First-principles data

Crystal & Symmetry & Case & Theory & Remark & Result \\
\hline
MgO & Fm$\bar{3}$m, no. 225 & (Ga$_\text{Mg}$–V$_\text{Mg}$) defect complex, charge +1, spin 1, about C2v symmetry, nucleus: O with 5 Mg at 2.02 to 2.06 Å, 3.06 Å from the atom with the most spin, mean of 2 alike & hybrid DFT (HSE06) & - & principal ¹⁷O hyperfine value (smallest in size) 1.93 MHz; principal ¹⁷O hyperfine value (middle in size) -3.18 MHz; principal ¹⁷O hyperfine value (largest in size) -8.77 MHz; core-polarization part of the isotropic ¹⁷O hyperfine coupling 4.25 MHz \\
α-Ga$_2$O$_3$ & R$\bar{3}$c, no. 167 & As$_\text{Ga}$ defect, electrically neutral & PBEsol (partly with r2SCAN force constants) + T-matrix & not checked against measurements & lowest resonant phonon-scattering frequency (sharp or broad, from the scattering phase shifts) 3.3 THz \\
Al(C$_2$H$_5$)$_3$_ad → Al(C$_2$H$_5$)$_2$_ad + C$_2$H$_5$_ad on Cl-precovered Al$_3$Ti(110) (Al-term., 10.0 Cl_ad/nm²) & - & 1.4 nm² of surface per periodic cell & harmonic transition-state theory on RPBE//rev-vdW-DF2 & the surface itself rearranges; the layer has a lower arrangement that the search missed; may include a further rebuilding of the surface; no saddle was found on the path; may be too fast, as any rise to the separated fragments isn't counted; the reactant is unbound in this method, so this means little & log10 of the forward rate constant in s⁻¹ (200 °C) 10.1; log10 of the forward rate constant in s⁻¹ (300 °C) 11.0; log10 of the forward rate constant in s⁻¹ (400 °C) 11.6 \\
TaP & I4$_1$md, no. 109 & free-standing (001) slab, 0.57 nm thick,, asymmetric slab of 4 atomic layers, ordered N adlayer (9 atoms/nm²) on the Ta-terminated top surface & PBEsol on rescaled r2SCAN geometries & this method missed its lab check on elements' work functions & work function (mean of the top and bottom faces) 6.10 eV \\
rupture of the Si–N linkage of Si(OH)$_3$–NHSiH$_3$ (a molecular model of silicon nitride) on reaction with the F⁻ ion in water & - & plus 2 explicit H2O, etchant conc. 1 M, proceeding associatively & DLPNO-CCSD(T)/CBS//B3LYP-D4 plus ωB97M-V/SMD solvation & this method missed its lab check & Gibbs energy of the product complex relative to the separated reactants (25 °C) -15.4 kJ/mol \\
SiH(CH$_3$)$_3$(ads) → SiH(CH$_3$)$_2$(ads) + CH$_3$(ads) on Ru(0001) at an acac precoverage of 2.5 nm⁻² & - & 1.59 nm² cell, acac: acetylacetonate & RPBE//rev-vdW-DF2 & the saddle has no imaginary mode on a rigid slab; any barrier to entering the layer is left out; DFT didn't follow the whole path; an earlier saddle may be higher & energy of the transition state relative to the gas-phase reactant 2.02 eV \\
outward F diffusion at the Si-terminated (10$\bar{1}$1) facet of hexagonal MoSi$_2$ & - & most weakly bound atom of a 9.8 atoms/nm² F adlayer (7 per cell), the rest remaining adsorbed, from its most stable site at a depth of 2.15–4.3 Å to its most stable subsurface site within 2.15 Å of the surface & r2SCAN+rVV10 + harmonic transition-state theory on rescaled rev-vdW-DF2 geometries and vibrations & not checked against measurements; metastable, as a structure with a displaced host atom lies lower & log10 of the rate constant in s⁻¹ (200 °C) 5.8; log10 of the rate constant in s⁻¹ (300 °C) 7.0; log10 of the rate constant in s⁻¹ (400 °C) 7.9 \\
chlorine-passivated germanium (001) surface with 2×1 periodicity & - & reaction GeCl2(g) + Cl* → GeCl3* (insertion in a surface bond) at a surface Sn atom next to Ge, cell cross-section 2.56 nm² parallel to the surface & ωB97M-V//r2SCAN+rVV10 with a CCSD(T) cluster correction & not checked against measurements & activation barrier (from the adsorbed state) 0.44 eV; transition-state energy (relative to the separated reactants) 0.05 eV; reverse barrier 0.85 eV; overall barrier (largest rise from any state to a later one) 0.44 eV \\
reaction Ir(C2H4)2(Cp)* → Ir(cyclo[CCHCHCHCH])(C2H4)2* + H* on Ir(100) & - & - & rev-vdW-DF2 & this method puts whole depositions too far uphill; an adsorbate's ring lies on the surface, and has nearly left its metal & reaction energy (each species adsorbed separately) -3.48 eV \\
a-SiO$_2$ terminated by OH at an areal density of 4.1 nm⁻² & - & band of the C-C stretch of CH bonded to two C and Hf (2 modes per cell) at the reacting site after the step O-H* + (O)2Hf(C5H5)(NMe2)* → (O)3Hf(C5H5)* + HNMe2 (earlier: HfCp(NMe2)3 binds at O-H and loses NMe2 as HNMe2, then the grafted group loses NMe2 as HNMe2 to another O-H), cell covering 1.5 square nanometres & rev-vdW-DF2 & one small patch, and a learned potential made the glass; the product may have lower forms & mean length of the stretching bonds 1.422 Å \\
wurtzite AlN & - & (C$_\text{N}$–H$_\text{i}$) defect complex, charge +4, C1 symmetry, local vibrational mode: the 3rd highest of 4, a bend or wag of H across its bond to C & DFT (r2SCAN) & the structure may be metastable in r2SCAN & share of the mode's kinetic energy (on the defect's H) 0.84; share of the mode's kinetic energy (on the defect's C) 0.10; share of the mode's kinetic energy (on an N 1.64 Å from the defect's C) 0.05; angle of the motion from the c axis (for the defect's H) 89 degrees \\
Al & Fm$\bar{3}$m, no. 225 & La$_\text{Al}$ defect & PBEsol on r2SCAN geometries & not checked against measurements & solution energy (against bulk La) 0.57 eV \\
InAlP$_2$ (space group P-4m2) with 12.5% of the Al atoms replaced by C (1.4×10²¹ cm⁻³) & - & ordered alloy host, neutral periodic dopants, undoped r2SCAN lattice kept, Wyckoff site symmetry m, no SOC & TASK on r2SCAN geometries & not checked against measurements; another form is close in energy, and other methods may prefer it; the valence band edge is ill-defined & calculated mean energy of the third-lowest majority-spin impurity band in the gap (above the valence band edge) 2.66 eV; calculated bottom of the third-lowest majority-spin impurity band in the gap (above the valence band edge) 2.19 eV; calculated top of the third-lowest majority-spin impurity band in the gap (above the valence band edge) 2.93 eV; filling of the third-lowest majority-spin impurity band in the gap 0.0 %; share on C of the third-lowest majority-spin impurity band in the gap 6.0 %; share on C's neighbors of the third-lowest majority-spin impurity band in the gap 21 % \\
O$_2$ on the bare InAs(110) surface & - & adsorbed as the whole molecule, 0.64 per square nanometre & ωB97M-V//r2SCAN+rVV10 & the same calculation in r2SCAN+rVV10 missed its lab check; a bond of the surface opens & adsorption energy (negative if bound) -0.89 eV \\
monoclinic HfO2 & P21/c & Ba on Hf's site next to Ta on Hf's site, net spin 0 μB at charge +1 and 1 μB at charge 0 & DD-r2SCAN & one charge is never the lowest (negative U); the host also self-traps holes; such values missed their lab check & vertical photoionization energy (hole release from charge +1) 5.93 eV \\
4H-SiC & - & complex formed by substitutional B on the Si site and substitutional vanadium on the Si site, 4H polytype, q = -1, S = 1/2, Si(h)–Si(k) pair, ≈C1 point group & r2SCAN on HSE06 geometries & - & net spin on all the B atoms 0.02 electrons; net spin on all the C atoms -0.06 electrons; net spin on all the Si atoms 0.07 electrons; net spin on all the V atoms 0.98 electrons \\
reactant complex of the gas-phase protolysis Ir(hfac)(CO)2 + HCOOH → Ir(HCOO)(CO)2 + Hhfac & - & singlet; Hhfac: hexafluoroacetylacetone (enol), hfac: hexafluoroacetylacetonate & r2SCAN-D4//ωB97X-D3(BJ) & not checked against measurements & enthalpy at 298 K relative to the separated reactants 0.4 kJ/mol \\
Nb/1H-MoTe$_2$ monolayer with one upper-face Te monovacancy (one Nb atom, no substrate) & - & adsorbed from above & r2SCAN+rVV10 & this method missed its lab check & height above the sheet's mid-plane 1.85 Å \\
SiC (polytype 3C, space group F-43m, dopant In, C-site dopant occupancy 6.25%, concentration 3.0×10²¹ cm⁻³) & - & neutral dopants in a periodic supercell, undoped r2SCAN lattice parameters, without SOC & DFT (r2SCAN) & not checked against measurements; the valence band edge is ill-defined & calculated mean energy of the majority-spin In p level in the gap (above the valence band edge) 1.32 eV; calculated bottom of the majority-spin In p level in the gap (above the valence band edge) 0.85 eV; calculated top of the majority-spin In p level in the gap (above the valence band edge) 1.77 eV; filling of the majority-spin In p level in the gap 89 %; share on In of the majority-spin In p level in the gap 31 % \\
formation of Sn(CH$_2$)(CH$_3$)$_3$ and H$_2$ from Sn(CH$_3$)$_4$ and a free H atom via gas-phase abstraction & - & - & ωB97M-V//ωB97X-D3(BJ) & - & reaction enthalpy at 298 K -1.4 kJ/mol; Gibbs energy of reaction at 100 °C and 1 bar -20.1 kJ/mol; Gibbs energy of reaction at 200 °C and 1 bar -25.2 kJ/mol; Gibbs energy of reaction at 300 °C and 1 bar -30.4 kJ/mol; Gibbs energy of reaction at 400 °C and 1 bar -35.6 kJ/mol \\
IrAl(001)/PbZr$_{0.5}$Ti$_{0.5}$O$_3$(001)/IrAl(001) capacitor (P4mm film, Ir-terminated electrodes) under short-circuit boundary conditions & - & 17 cation planes thick, ending in PbO, ordered alloy, CsCl-type IrAl strained to fit the film, abrupt single-domain model, at the interface that the polarization points toward & r2SCAN+rVV10 & not checked against measurements; the electrode is strained by up to 5.7% & distance from the film's outermost cations to the electrode's first plane 2.62 Å; buckling of the electrode's first plane 0.02 Å; Bader charge of the nearer half of the electrode -1.65 e/nm²; mean Bader charge of the film's outermost O -1.20 e; greatest height of the film's O beyond its outermost cations -0.21 Å \\
WSi$_2$ & I4/mmm, no. 139 & Sb in solid solution, chemical potentials bounded by the elemental phases or spontaneous vacancy formation, competing compounds not considered & PBEsol on r2SCAN geometries & not checked against measurements; may not be converged with the cell's size; this route is in doubt & equilibrium activation energy of diffusion as an interstitial, from its most stable site (W-rich) 9.64 eV; equilibrium activation energy of diffusion as an interstitial, from its most stable site (Si-rich) 8.97 eV \\
α-Al$_2$O$_3$ & - & Zr$_\text{Al}$ defect, spin magnetic moments of 1 and 2 μB in charge states 0 and -1, respectively & DD-r2SCAN & such barriers missed their lab check, and real ones can be far lower & classical capture barrier from the configuration-coordinate curves (electron capture at charge 0) 0.06 eV; Marcus capture barrier (electron capture at charge 0) 0.06 eV \\
W occupying an Al site at the coincidence-site-lattice Σ9 (221)[1$\bar{1}$0] symmetric tilt boundary in CsCl-type NiAl & - & solute coverage of one atom per 0.74 nm² & DFT (PBEsol) & not checked against measurements; the cut leaves faces that lie above the crystal's plain ones & Rice-Wang change in the work of separation per solute atom (negative if embrittling) (solute at its most stable site on either fracture surface) 0.10 eV \\
amorphous multicomponent oxide with In, Ga and Zn cations in a mole ratio of 1:2:1 & - & O atom (neighbours Ga at 1.84 Å (which has 4 O), Zn at 1.91 Å (4 O), In at 2.15 Å (5 O)), defect-free quenched configuration #6 & LAK ΔSCF on r2SCAN geometries & not checked against measurements; a learned potential made the glass & core-level O 1s binding-energy shift (relative to its element's mean in the defect-free film) 0.06 eV \\
monoclinic ZrO$_2$ & - & (C$_\text{O}$–Ti$_\text{Zr}$) defect complex, lowest-energy configuration for each charge state & DD-r2SCAN & its two charges lie on unlike sites or axes; not checked against measurements & transition level above valence band (+4/+2) 2.79 eV; pressure coefficient of the transition level's height above the valence band (+4/+2) -28 meV/GPa; pressure coefficient of the transition level's depth below the conduction band (+4/+2) 30 meV/GPa \\
amorphous phase of CaMgSi$_2$O$_6$ & - & reaction Ca-O + NH3 → Ca-NH2 + H-O of one molecule with one Ca-O bond, scissile Ca–O bond of 2.31 Å, picked for low TS and product energy, attacked Ca bound to 6 O, leaving O bound to 1 Si and 2 Ca at angles of 108° and 132° to the bond & r2SCAN+rVV10 & this method missed its lab check on reaction energies; a learned potential made the glass; other bonds change too; the search is unsure in glasses with a metal; the attacked bond doesn't fully break & free energy of reaction (each gas at 1 bar, 25 °C) 0.93 eV; free energy of reaction (each gas at 1 bar, 400 °C) 1.58 eV; free energy of reaction (each gas at 1 bar, 900 °C) 2.40 eV \\
a 2-atom Rh cluster on bare Ge(100), with buckled dimers (p(2×2)) & - & lowest form found, including any reaction with the surface & DFT (PBEsol) & the same calculation in r2SCAN+rVV10 missed its lab check; an atom lies within the surface; the lowest form lies wholly beneath the top layer; it reacts with the surface, and a lower structure may well be missing & binding energy per atom against isolated adatoms (positive if bound) -0.49 eV; energy per atom relative to the bulk metal -0.14 eV \\
added nitrogen atom in amorphous Ta$_{50}$N$_{32}$O$_{18}$ & - & one supercell, highest-energy transition state of the easiest percolating path, with Ta atoms at 2.01, 2.02 and 2.10 Å, ZPE not included & PBEsol on rescaled r2SCAN geometries & not checked against measurements; a cell of the glass isn't fully settled; the settled glass's own saddles weren't calculated, which makes the barrier unsure; a most stable site has a host atom moved to another place, and a lower one may have been missed; exchange with the host's own atoms wasn't searched, and may be easier; for H in metallic glasses such barriers are mostly above the measured ones; a learned potential made the glass & activation energy of diffusion 2.39 eV \\
ZrO$_2$($\bar{1}$11) (monoclinic, fluorinated surface, 18.0 F/nm²) & - & reaction Zr(hfac)2* + 2 F* → Zr vacancy + ZrF2(hfac)2(g) at a top Zr atom (originally bonded to 6 F; already out on the surface, 6.4 Å from its lattice site), rebuilt surface geometry, in-plane cell area 1.33 nm² & r2SCAN+rVV10 & not checked against measurements; crowded by its periodic images; the last uptake includes an O atom's return to its site; the surface has many rebuilt forms, and lower ones may exist; the surface is metastable, as it has a lower form & desorption energy of the etch product 3.44 eV \\
zinc-blende GaP & F$\bar{4}$3m, no. 216 & V$_\text{P}$ defect, spin magnetic moments of 1 and 0 μB in charge states 0 and -1, respectively & DD-r2SCAN & one charge is never the lowest (negative U); such values missed their lab check & vertical emission energy if radiative (electron capture at charge 0) 0.42 eV; vertical photoionization energy (electron release from charge -1) 1.78 eV; vertical emission energy if radiative (hole capture at charge -1) 0.57 eV; vertical photoionization energy (hole release from charge 0) 1.93 eV \\
SiCl$_4$ on Co/Si-terminated CoSi(100) with preadsorbed acac (2.6 nm⁻²) & - & 1.56 nm² cell, acac: acetylacetonate & optB88-vdW//rev-vdW-DF2 & the same calculation in rev-vdW-DF2 missed its lab check on clean surfaces; the clean surface's cell may differ in width; it binds differently on the clean surface & change in adsorption energy from the clean surface (positive if weaker) 0.11 eV \\